Calculated properties

Compound, Symmetry, System, Method, Remark, Average DOS within approximately ±0.2 eV of the Fermi level [states/eV per atom]
Zr3Ti2Ag, P4/mmm, -, vdW-DF2, -, 1.241
MgZn6Ga2, Immm, -, HSE06, -, 0.275
YSc4Hf, Amm2, -, SCAN+rVV10, -, 1.519
CaGe2, -, "(11-20)-cut slab, thickness ~10 Å, Ba replacing the outermost Ca atoms", PBEsol, -, 0.437
ZnAu2Sc (110) surface, "Fm-3m, no. 225", 9.2 Å thick layer, r2SCAN+D3(BJ)-ATM, doubtful, 0.515
ZnAuNi2, -, "(100)-cut slab, roughly 8 angstroms thick, using the ordered phase's crystallographic axes, outermost gold atoms replaced by platinum", HSE12s, "doubtful: the cells may be in different spin or electronic states, so their differences needn't come from the stated change", 0.278
ZrTiC, C2/m, "(110) surface, 12.2 Å film", SOGGA, -, 0.784
InAuZr (11-20) surface, "P63/mmc, no. 194", 4.8 Å thick layer, r2SCAN, -, 1.045
SrRhBi, P21/m, "(010) surface, 11.3 Å film", optB86b-vdW, -, 0.679
In4Ni4Ca3, -, "(001)-cut slab, around 8 Å in thickness, indices relative to the ordered structure's axes", PBEsol, -, 0.764
BiCa2As (110) surface, "P4/mmm, no. 123", 7.5 Å thick layer, PBEsol, -, 0.628
InPd2Mg3 (110) surface, "P4/mmm, no. 123", 4.4 Å thick layer, rev-vdW-DF2, -, 0.585